r²SCAN predicts that Fe$_{13}$Co$_3$ (Amm2, orthorhombic) has a nearest-neighbour Fe–Co distance of 2.43 Å.
r²SCAN predicts that Sc$_2$Mn$_4$Al$_3$C$_3$ (C2/c, monoclinic) has a ΔE$_f$ of -0.40 eV atom⁻¹.
HSE06 predicts that C3H4Cl2CuN2S (P21/c) has a theoretical E$_g$ of 3.35 eV.
r²SCAN predicts that SrPtIrO$_6$ (P312, trigonal) has an elastic stiffness C11 of 205 GPa, an elastic stiffness C12 of 116 GPa, an elastic stiffness C13 of 69.8 GPa, an elastic stiffness C33 of 104 GPa, an elastic stiffness C44 of 42.2 GPa and an elastic stiffness C15 of -11.7 GPa.
r²SCAN predicts that KBeInF$_6$ (P2$_1$/m, monoclinic) has a K 3p electron count per atom (filled states) of 6.0, a centroid of the occupied K 3p PDOS (E$_{VBM}$ = 0) of -8.90 eV, an In 5s electron count per atom (filled states) of 0.4, a centroid of the occupied In 5s PDOS (E$_{VBM}$ = 0) of -4.36 eV, an In 5p electron count per atom (filled states) of 0.6 and a centroid of the occupied In 5p PDOS (E$_{VBM}$ = 0) of -2.75 eV.
r²SCAN gives GdCu$_4$Ag (F-43m, cubic) a reflectivity at 450 nm of 53 %, a reflectivity at 550 nm of 54 %, a reflectivity at 633 nm of 60 % and a reflectivity at 650 nm of 60 %.
r²SCAN gives FeSn (C2/m, monoclinic) a total magnetic moment per atom of 1.23 Bohr magnetons per atom.
r²SCAN predicts that YPdPt2 (P4/mmm) has an ε$_1$ at 633 nm of 17 and an imaginary part of the dielectric function at 633 nm of 26.